HSE06 hybrid DFT run on RhIr2 (0001) surface (#164), thickness t = 13.2 Å finished: density of states within about 0.2 eV of the Fermi level = 0.859 states/eV per atom
HSE06 hybrid DFT run on Zn5Cd3Te8 (#25), substitutional bismuth impurity at the tellurium site (BiTe) (site 5 of 6), site fraction 1/16 (remark: doubtful) finished: calculated widest gap near the Fermi level = 1.019 eV